* T-phase (P42/nmc) ZrO2 (101) film with 6 layers of metal ions and vacuum on both sides, indexed on a 3.6 × 3.6 × 5.2 Å cell, bare, doped with 1 Ge for Zr per 45 Å² cell, dopants in the outermost cation layer: r2SCAN+rVV10 (remark: this method missed its lab check) segregation energy from the film's middle (negative if favorable) 0.014 eV per Ge
* T-phase (P42/nmc) Hf0.5Zr0.5O2 (101) film with 6 layers of metal ions and vacuum on both sides, indexed on a 3.6 × 3.6 × 5.2 Å cell, Hf and Zr in alternate planes, bare, doped with 1 Ge for Hf per 45 Å² cell, dopants in the second cation layer: PBEsol on r2SCAN+rVV10 geometries (remark: the same calculation in r2SCAN+rVV10 missed its lab check) segregation energy from the film's middle (negative if favorable) 0.010 eV per Ge